F1 Ti1 (space group R-3m), -2% biaxial strain in the (0001) plane
functional: r2SCAN+D3(BJ)
strain normal to the (0001) plane: 1.466 %

Ge4SSeTe2 (space group R3m), -1.5% biaxial strain in the (0001) plane
functional: DFT (r2SCAN)
strain normal to the (0001) plane: 2.560 %

Li3MoO3F3 (space group R3), -2% biaxial strain in the (0001) plane
functional: DFT (r2SCAN)
strain normal to the (0001) plane: 1.042 %

In4NAs3 (space group R3m), -1.6% biaxial strain in the (0001) plane
functional: DFT (r2SCAN)
strain normal to the (0001) plane: 1.026 %

Ga1 Ru1 Sr2 (space group R3m), -0.75% biaxial strain in the (0001) plane
functional: DFT (r2SCAN)
strain normal to the (0001) plane: 0.593 %

Ba2 La1 Nb1 O6 (space group R-3), +1.6% biaxial strain in the (0001) plane
functional: DFT (r2SCAN)
strain normal to the (0001) plane: -1.456 %

wurtzite InAs, -4.5% biaxial strain in the (0001) plane
functional: DFT (r2SCAN)
strain normal to the (0001) plane: 2.558 %

As2 Ba1 Ti1 (space group P6_3/mmc), +2.4% biaxial strain in the (0001) plane
functional: DFT (r2SCAN)
strain normal to the (0001) plane: -1.811 %

GeAs2Te4 (space group R-3m), +1.2% biaxial strain in the (0001) plane
functional: r2SCAN+rVV10
strain normal to the (0001) plane: -1.397 %

Al4 In1 N5 (space group R-3m), +1.6% biaxial strain in the (0001) plane
functional: DFT (r2SCAN)
strain normal to the (0001) plane: -0.378 %

Ga6 In1 P7 (space group R3m), +1% biaxial strain in the (0001) plane
functional: hybrid DFT (HSE06)
strain normal to the (0001) plane: -0.442 %

HfZr2 (space group P6/mmm), -0.5% biaxial strain in the (0001) plane
functional: DFT (r2SCAN)
strain normal to the (0001) plane: 0.192 %

NaIrTe2 (space group P63/mmc), -0.75% biaxial strain in the (0001) plane
functional: hybrid DFT (HSE06)
strain normal to the (0001) plane: 0.663 %

Ge1 S2 (space group P3_121), +0.75% biaxial strain in the (0001) plane
functional: hybrid DFT (HSE06)
strain normal to the (0001) plane: -0.216 %

O8 Sr3 V2 (space group R-3m), -2.4% biaxial strain in the (0001) plane
functional: DFT (r2SCAN)
strain normal to the (0001) plane: 1.567 %

Al4 As4 S1 Zn1 (space group R3m), +0.8% biaxial strain in the (0001) plane
functional: DFT (r2SCAN)
strain normal to the (0001) plane: -0.395 %